{"compound": "HfZrO4", "space_group": "Pc", "system": "La on Zr's site next to Ti on Hf's site, polar orthorhombic phase, Hf and Zr in alternate (001) planes, charge -1", "method": "DFT (r2SCAN)", "remark": "such values missed their lab check, which had only other elements", "initial-state Zr 3d binding-energy shift from the perfect crystal (one atom 3.4 Å from the defect's centre) [eV]": -0.27}
{"compound": "baddeleyite (zirconia)", "system": "Cr atom occupying a Zr lattice site, net charge +2 e", "method": "DFT (r2SCAN)", "remark": "such values missed their lab check, which had only other elements; metastable, as the same atoms form a lower defect; the ground state's spin is unsure", "initial-state Zr 3d binding-energy shift from the perfect crystal (one atom 3.2 Å from the defect's centre) [eV]": 0.37, "initial-state Zr 3d binding-energy shift from the perfect crystal (one atom 3.4 Å from the defect's centre) [eV]": 0.39, "initial-state Zr 3d binding-energy shift from the perfect crystal (one atom 3.5 Å from the defect's centre) [eV]": 0.21, "initial-state Zr 3d binding-energy shift from the perfect crystal (one atom 3.6 Å from the defect's centre, the lower in value of 2 sorts there) [eV]": 0.23, "initial-state Zr 3d binding-energy shift from the perfect crystal (one atom 3.6 Å from the defect's centre, the higher in value of 2 sorts there) [eV]": 0.35, "initial-state Zr 3d binding-energy shift from the perfect crystal (mean over 2 atoms 3.9 Å from the defect's centre) [eV]": 0.57}